Calculated properties

A surface Ru atom (bonded to 9 Ru, and to 2 C and Ru of the adsorbate; level with the adsorbate-free surface's top heavy atom) beside the adsorbed product of the step Ru(dmbd)(CO)3 → Ru(dmbd)(CO)2* + CO* (dmbd = 2,3-dimethylbutadiene) on clean Ru(0001) surface (adsorbate coverage of 0.99 per nm²) was studied in r²SCAN ΔSCF on r²SCAN+rVV10 geometries (remark: its lab check passed, but had no case like this; the product may have lower forms), where its BE(Ru 3d5/2) relative to the Fermi edge with single-line experimental calibration equals 279.80 eV, its ΔE_B(Ru 3d5/2) relative to the substrate line equals -0.20 eV, its Ru 3d5/2 core-level shift excluding final-state screening, relative to the same line of the substrate equals -0.21 eV and its final-state relaxation term in BE(Ru 3d5/2) − BE(substrate Ru 3d5/2) equals 0.01 eV.